DFT results

[DFT-PBEsol] TiAlN in I-4m2, No. 119, vanadium on the titanium site, 1/10 substitution: density of states within about 0.4 eV of the Fermi energy = 0.538 states/eV per atom
[r2SCAN+SOC] PtCoO2 in R-3m, No. 166: density of states within about 0.4 eV of the Fermi energy = 0.164 states/eV per atom
[DFT (LDA)] Ba2PdCuAl6 in R-3m, No. 166: density of states within about 0.4 eV of the Fermi energy = 0.316 states/eV per atom
[WC] pentatitanium trisilicide in P63/mcm, No. 193: density of states within about 0.4 eV of the Fermi energy = 0.721 states/eV per atom
[DFT-r2SCAN] SrMg5 in P6/mmm, No. 191, lead on the magnesium site (Pb_Mg) (6-fold site), with 1.67% lead: density of states within about 0.4 eV of the Fermi energy = 0.531 states/eV per atom
[DFT-r2SCAN] Pt2Sn3 in P63/mmc, No. 194: density of states within about 0.4 eV of the Fermi energy = 0.308 states/eV per atom
[rev-vdW-DF2] Pt5S5Se3Te2 in P3m1: density of states within about 0.4 eV of the Fermi energy = 0.278 states/eV per atom
[DFT-r2SCAN] Ti5VGa6 in Immm, No. 71, neutral gallium-on-titanium antisite defect (Ga_Ti) (site 2 of 3), 36 atoms per supercell: density of states within about 0.4 eV of the Fermi energy = 0.585 states/eV per atom
[MS-B86bl] Hf6C3N2O in C2/m, No. 12: density of states within about 0.4 eV of the Fermi energy = 0.228 states/eV per atom
[HISS] L12 CoPt3, sodium on the platinum site (Na_Pt), 1/24 substitution: density of states within about 0.4 eV of the Fermi energy = 0.445 states/eV per atom, spin polarization around the Fermi energy = -6.34 %, net μ_spin per cell = 25.62 μ_B, largest on-site spin moment = 2.538 μ_B
[DFT-HSE06] TaNbC2 in P-1, neutral C vacancy (site 1 of 5), 32-atom cell: density of states within about 0.4 eV of the Fermi energy = 0.296 states/eV per atom
[DFT-PBEsol] V3MnGa2C2 in P3m1, No. 156, lead on the gallium site (Pb_Ga) (next to 6 Ga and 6 V), with 25% lead (remark: doubtful): density of states within about 0.4 eV of the Fermi energy = 0.716 states/eV per atom, net μ_spin per cell = 3.103 μ_B, largest on-site spin moment = 1.498 μ_B
[DFT-r2SCAN] Fe2PtPdSiGe in P4mm, No. 99: density of states within about 0.4 eV of the Fermi energy = 0.616 states/eV per atom, spin polarization around the Fermi energy = -59.02 %, largest on-site spin moment = 2.351 μ_B
[r2SCAN+D3(BJ)-ATM] LaRh2B2N in I4/mmm, No. 139, sulfur on the nitrogen site (S_N), 1/5 substitution: density of states within about 0.4 eV of the Fermi energy = 0.175 states/eV per atom
[DFT (LDA)] La3Rh2 in R-3, No. 148, neutral vacant lanthanum site (Va_La) (14-fold site), 30 atoms per supercell: density of states within about 0.4 eV of the Fermi energy = 0.747 states/eV per atom
[DFT-HSE06] ordered Sn0.25Ge0.75 in R-3m, No. 166, neutral tin-on-germanium antisite defect (Sn_Ge) (site 3 of 3), 32 atoms per supercell: density of states within about 0.4 eV of the Fermi energy = 0.043 states/eV per atom